R3̄m B₆As(101̄1) with a P4/mmm TiAlN₂(001) [rock salt (100)] overlayer / r2SCAN+rVV10 (remark: this method failed a lab check: work of separation) / interface separation energy: 2.31 J/m^2
Pna21 CdP2(010) on P21/c HfO2(10-1) / r2SCAN+rVV10 / interface separation energy: 0.610 J/m^2 / shortest interatomic distance across the interface: 2.20 Å / interfacial dipole energy: 0.504 eV
Pbcn MgTe₂O₅(001) with a F4̄3m SiC(110) overlayer / r2SCAN+rVV10 / interface separation energy: 1.30 J/m^2 / shortest interatomic distance across the interface: 1.62 Å / interfacial dipole energy: 0.854 eV
Pmn2₁ AgCd₂GaS₄(100) with a P6₃/mmc Ho(101̄1) overlayer / r2SCAN+rVV10 (remark: this method failed a lab check: work of separation) / interface separation energy: 3.71 J/m^2
P6̄m2 NbN(101̄1) with a P6₃/mmc Ti₃SiC₂(0001) overlayer / r2SCAN+rVV10 / interface separation energy: 3.82 J/m^2 / shortest interatomic distance across the interface: 2.58 Å / ΔΦ (Ti₃SiC₂ relative to NbN): 1.19 eV
P6₃/mmc MoTe₂(0001) with a Pnma HfSi(110) overlayer / r2SCAN+rVV10 (remark: this method failed a lab check: work of separation) / interface separation energy: 0.676 J/m^2
C2/m SrBi₂O₄(100) with a Fm3̄m Al(111) overlayer, lattice match 2 / r2SCAN+rVV10 (remark: this method failed a lab check: work of separation) / interface separation energy: 0.505 J/m^2
W(110) on YOF(0001) (rhombohedral oxyfluoride structure) / r2SCAN+rVV10 (remark: this method failed a lab check: a work of adhesion's change between two substrates) / work of interfacial separation per unit area: 0.610 J/m^2 / min(W_sep, 2γ_metal): 0.613 J/m^2 / contact angle (CA): 148 °
Pm-3m ScF3(110) on F-43m GaAs(110) / r2SCAN+rVV10 / interface separation energy: 0.897 J/m^2 / shortest interatomic distance across the interface: 1.98 Å / interfacial dipole energy: 1.29 eV
Fm3̄m InTe(110) with an I4/mcm Ta₅Si₃(110) overlayer / r2SCAN+rVV10 / interface separation energy: 2.36 J/m^2 / shortest interatomic distance across the interface: 2.68 Å / ΔΦ (Ta₅Si₃ relative to InTe): -0.272 eV
F4̄3m GaP(111)B with a Fm3̄m Au(111) overlayer / r2SCAN+rVV10 (remark: this method failed a lab check: work of separation) / interface separation energy: 1.69 J/m^2
Ni(001) on Ga₂O₃(100) (β-gallia type) / r2SCAN+rVV10 (remark: this method failed a lab check: a work of adhesion's change between two substrates) / work of interfacial separation per unit area: 1.15 J/m^2 / min(W_sep, 2γ_metal): 1.15 J/m^2 / contact angle (CA): 127 °